First-principles data

HSE06 run on Sc3CoIn2 (P4/mmm) finished: computed electronic band gap = 0.0 eV
GGA-PBEsol run on orthorhombic HgMgCaF₆ (Imm2) (remark: without LO-TO splitting) finished: highest Γ-point phonon frequency = 400 cm-1
HSE03 run on BaSrPdGa (R3m), at 2 GPa finished: computed electronic band gap = 0.0 eV
r2SCAN-L run on hexagonal GaCuAg (P6̄m2) finished: density of states within about 0.2 eV of the Fermi energy = 0.282 states/eV per atom, Fermi-surface average of v_F = 9.596 10⁵ m/s
r²SCAN run on rhombohedral ordered ZnSe₀.₂₅Te₀.₇₅ (R3m) finished: conduction-band effective mass = 0.14 m₀
MACE-MPA-0 (machine-learned potential) run on tetragonal AuNa₂PO₄ (I4̄2m) finished: formation energy per atom = -1.8 eV/atom
HSE06 run on monoclinic ordered Ge₀.₂₅Si₀.₇₅ (P2/m), ε_biax = -0.5% in the (010) plane finished: atomic volume = 21 Å3/atom
optB88-vdW run on trigonal HfSiCSn (P3m1) finished: density of states within about 0.2 eV of the Fermi energy = 0.579 states/eV per atom, Fermi-surface average of v_F = 2.701 10⁵ m/s
PET-OMAD-S (machine-learned potential) run on chalcopyrite CuBTe₂ finished: incompressibility = 78 GPa
PET-OMAD-S+D3(BJ) (machine-learned potential) run on tetragonal Ga₂AgLiTe₄ (I4̄2m) finished: frequency of the lowest Γ-point optical mode (negative values denote imaginary frequencies) = 42.32 cm-1
PET-OMat-S (machine-learned potential) run on CoCuAl2 (Cmme) finished: formation energy per atom = -0.4 eV/atom
SG4 run on orthorhombic Zn₃Pd (Cmcm) finished: density of states within about 0.2 eV of the Fermi energy = 0.319 states/eV per atom